compound	symmetry	case	theory	result
Zr2Mn3Ni	R-3m	j: 1.1, double counting: fixed, bands: r2scan, kelvin: 600	r²SCAN+DMFT at 600 K with J = 1.1 eV and a fixed double counting, paramagnetic, with an assumed rate for phonons	paramagnetic-state electrical resistivity at 600 K from dynamical mean-field theory 135 μΩ cm; paramagnetic DMFT Seebeck coefficient at 600 K -1 uV/K
inverse Heusler Fe2CoSi	-	j: 0.3, double counting: fixed, bands: r2scan, kelvin: 600	r²SCAN+DMFT at 600 K with J = 0.3 eV and a fixed double counting, paramagnetic, with an assumed rate for phonons	paramagnetic-state electrical resistivity at 600 K from dynamical mean-field theory 104 μΩ cm